Compound	Symmetry	Case	Functional	Remark	Result
rhombohedral antimony selenide	-	holes	HSE06 + SOC	-	(S²σ/τ)_max at T = 600 K 50 ×10¹⁰ W/(m K² s); (S²σ/τ)_max at T = 900 K 78 ×10¹⁰ W/(m K² s)
Pd2As	Cmc21, no. 36	conduction electrons	r²SCAN + SOC	The undoped crystal's own electrons and holes change the coefficient by 10 μV/K or more up to 10²¹ per cm³ at 300 K, up to 10²¹ at 600 K and up to 10²¹ at 900 K, and the second set's often at heavier doping and lower temperature too. Those values hang on the overlap, and on giving electrons and holes the same relaxation time. r2SCAN can close a real gap. HSE06 gives these bands no gap	(S²σ/τ)_max at T = 300 K 1.1 ×10¹⁰ W/(m K² s); (S²σ/τ)_max at T = 600 K 0.60 ×10¹⁰ W/(m K² s)
Bi4SnTe7	P-3m1, no. 164	conduction electrons	HSE06 + SOC	-	(S²σ/τ)_max at T = 300 K 2.7 ×10¹⁰ W/(m K² s); (S²σ/τ)_max at T = 600 K 7.4 ×10¹⁰ W/(m K² s); (S²σ/τ)_max at T = 900 K 17 ×10¹⁰ W/(m K² s)
Ba3Se2S	P-3m1, no. 164	holes	HSE06 + SOC	-	maximum PF/τ at 300 K with a Seebeck coefficient of at least 100 μV/K in magnitude 10 ×10¹⁰ W/(m K² s)
Bi4GeSe7	P-3m1, no. 164	conduction electrons	HSE06 + SOC	-	maximum PF/τ at 900 K with a Seebeck coefficient of at least 100 μV/K in magnitude 8.9 ×10¹⁰ W/(m K² s)
W2MoTe4Se2	P3m1, no. 156	holes	HSE06 + SOC	-	(S²σ/τ)_max at T = 300 K 2.4 ×10¹⁰ W/(m K² s); (S²σ/τ)_max at T = 600 K 4.1 ×10¹⁰ W/(m K² s); (S²σ/τ)_max at T = 900 K 9.7 ×10¹⁰ W/(m K² s)
B6C	R-3m, no. 166	conduction electrons	HSE06 + SOC	-	maximum PF/τ at 600 K with a Seebeck coefficient of at least 100 μV/K in magnitude 11 ×10¹⁰ W/(m K² s)